crystal  symmetry  functional  Drude plasma frequency [eV]  square root of the mean-square Fermi velocity [×10⁵ m/s]  resistivity–mean free path product (ρλ) [×10⁻¹⁶ Ω m²]  lowest plasma frequency ω$_{p}$ [eV]  ω$_{p}$,max [eV]  ρ × λ (best axis) [×10⁻¹⁶ Ω m²]
HfZrTiNiPd$_{3}$As$_{4}$  Pm  r²SCAN  0.93  2.44  149  0.73  1.09  105
Sb$_{5}$Se$_{5}$S$_{2}$  C2/m  r2SCAN+rVV10  2.84  6.63  43.6  0.52  4.19  21.2
MoPd$_{4}$Cu  Pmmm  r²SCAN  5.04  4.98  10.3  4.04  6.35  6.88
La$_{4}$YTe$_{5}$  I4/mmm  r2SCAN+rVV10  4.31  5.85  16.6  3.63  4.61  14.7